{"compound": "MgZn6O7", "space_group": "Imm2", "system": "V_O⁰ (site 2 of 4), 28 atoms per supercell", "method": "PBEsol", "calculated largest E_g near the Fermi energy [eV]": 1.001, "calculated E_LUMO − E_HOMO [eV]": 1.001}
{"compound": "Nb3MoAl4", "space_group": "I4mm", "method": "SevenNet-l3i5 (machine-learned potential)", "formation enthalpy [eV per atom]": -0.26}
{"compound": "Pt5NiCu4", "space_group": "P4/mmm", "method": "PBEsol+DMFT", "long-time d-shell moment in the paramagnet (maximum over sites) [Bohr magnetons]": 0.438, "maximum short-time (τ = 0) d-shell moment [Bohr magnetons]": 1.072, "quasi-particle mass in units of the bare band mass": 1.247}
{"compound": "Hf3Ti7Ga3Sb3", "space_group": "P-62m", "system": "neutral Ti-on-Sb antisite, 32-atom cell, from the pure elements", "method": "PET-OMat-S (machine-learned potential)", "defect formation energy [eV]": 1.80}
{"compound": "TiPdSi(110) surface", "space_group": "Pnma", "system": "slab thickness = 6.4 Å", "method": "r2SCAN", "surface energy per unit area [J m-2]": 2.19}
{"compound": "Zr2N2O", "space_group": "C2/m", "system": "V_Zr⁰ (5-fold site), 30 atoms per supercell", "method": "HSE06", "remark": "doubtful", "calculated largest E_g near the Fermi energy [eV]": 1.342}
{"compound": "rock-salt magnesium selenide", "system": "Bi_Se, substituted fraction x = 1/27", "method": "PET-OMat-S (machine-learned potential)", "energy of substitution [eV]": 3.66}
{"compound": "Mn3FeB3C", "space_group": "Pm", "method": "r2SCAN", "crystal density [g/cc]": 6.588, "average nearest-neighbor distance [Å]": 1.937, "lattice constant a [Å]": 4.125, "lattice parameter b [Å]": 2.869, "c [Å]": 5.646, "β angle of the conventional unit cell [°]": 90.92}